PBEsol on HSE06 geometries gives Pd substituting for Hf in monoclinic HfO₂ (charge +1, spin 1/2, about C1 symmetry, nucleus: Hf with 7 O at 2.03 to 2.33 Å, 2.33 Å from the atom with the most spin) (remark: hardly checked against measurements for such a metal; the isotropic part lacks core polarization) an A_iso(¹⁷⁷Hf) of -9.82 MHz and a dipolar ¹⁷⁷Hf hyperfine coupling constant T (A∥ = a_iso + 2T) of -0.34 MHz.